fluorite-type Al2Cu
functional: DFT-PBEsol
average DOS within approximately ±0.2 eV of the Fermi level: 0.281 states/eV per atom
average band velocity magnitude at EF: 11.47 10⁵ m/s

TiAl2 [Cmmm], (010) surface, 18.1 Å film
functional: DFT (r2SCAN)
average DOS within approximately ±0.2 eV of the Fermi level: 0.428 states/eV per atom

La4BiSb [I4mm]
functional: DFT-PBE
average DOS within approximately ±0.2 eV of the Fermi level: 1.375 states/eV per atom
G_VRH: 27.38 GPa
VRH-averaged elastic modulus E: 69.21 GPa
single-crystal elastic constant C11: 76.02 GPa
single-crystal elastic constant C12: 32.15 GPa
single-crystal elastic constant C13: 31.49 GPa

V4GaS8 [F-43m], (001) surface, 14.4 Å film
functional: WC
average DOS within approximately ±0.2 eV of the Fermi level: 0.562 states/eV per atom
spin polarisation of the electronic states near the Fermi level: 11.41 %
largest atomic spin magnetic moment: 0.943 μB

1T-PtSSe
functional: DFT (r2SCAN)
remark: doubtful
average DOS within approximately ±0.2 eV of the Fermi level: 0.112 states/eV per atom

HfNb2CN2 [Imm2], (010) surface, 4.4 Å film
functional: DFT-PBEsol
average DOS within approximately ±0.2 eV of the Fermi level: 0.470 states/eV per atom

V3GeN [Cmcm], (1 1 0) surface plane, 8.6 Å film
functional: DFT-PBEsol
average DOS within approximately ±0.2 eV of the Fermi level: 0.875 states/eV per atom

CuZn [R-3m], (11-20) surface plane, 3.9 Å film
functional: DFT-PBEsol
average DOS within approximately ±0.2 eV of the Fermi level: 0.447 states/eV per atom